The Si_{La}–O_{i} complex in A-lanthanum sesquioxide (charge -1, on the O site with 4 La at 2.37 to 2.45 Å, atom: O with 1 Si at 1.63 Å and 3 La at 2.49 to 2.62 Å, part of the defect) was studied in r2SCAN ΔSCF (remark: such values missed their lab check), where its O 1s core-level shift with respect to the site-averaged pristine bulk value equals 0.35 eV, its initial-state O 1s binding-energy shift with respect to the O site average in the pristine crystal equals -0.43 eV and its screening contribution to the O 1s binding-energy shift vs. the oxygen site average in the pristine crystal equals 0.78 eV.